When BeSe (No. 164) is calculated with rev-vdW-DF2+SOC, the computed band gap is 2.8 eV. Experiment gives BeSe (F-43m) a band gap of 4.2 eV.